Calculated properties

At the PET-OMat-S (machine-learned potential) level, GaAlAsSb in Pmm2, no. 25 shows a formation energy per atom of -0.25 eV atom⁻¹. At the MACE-MPA-0 (machine-learned potential) level, SnGeBi2Sb2S8 in P2, no. 3 shows a formation energy per atom of -0.22 eV atom⁻¹. According to PBE+U, MnFeAs2O7 in C2, no. 5 has a formation energy per atom of -1.80 eV atom⁻¹. At the r2SCAN level, Hf5TiN6 in C2/m, no. 12 shows a formation energy per atom of -1.98 eV atom⁻¹. At the PET-OMAD-S (machine-learned potential) level, HfTiSiGe in Pm, no. 6 shows a formation energy per atom of -0.54 eV atom⁻¹. At the PBEsol level, perovskite Ti3AlC shows a formation energy per atom of -0.64 eV atom⁻¹. At the SevenNet-l3i5 (machine-learned potential) level, AuSn2In2 in C222 shows a formation energy per atom of -0.11 eV atom⁻¹. At the PBEsol level, WNbO4 in Cmmm, no. 65 shows a formation energy per atom of -2.26 eV atom⁻¹.